With rev-vdW-DF2, we obtain for the band of the Si-O stretch of OH bonded to Si (mixed with the bend of OH bonded to Si; motion of the slab's own bonds; 8 modes per cell) at the reacting site before the step O-H* + HfCl4 → O-HfCl3* + HCl on low-cristobalite SiO2(101) (single-silanol coverage: 4.9 nm⁻²) (cell area 1.6 nm²) (remark: not checked against measurements) an integrated IR absorption intensity per cell, polarised along the surface normal of 530 km/mol.
With r²SCAN+rVV10, we obtain for the band of the wag of GeH2 bonded to C and Si (mixed with the rock of CH3 bonded to Ge; one mode per cell) at the reacting site after the step GeH3CH3(g) → GeH2CH3* + H* (at the two atoms of one dimer (bare Si and bare Si)) on pristine Si(001)(2×1) (cell area 2.4 nm²) (remark: not checked against measurements; the product may have lower forms) an integrated IR absorption intensity per cell, polarised along the surface normal of 20 km/mol.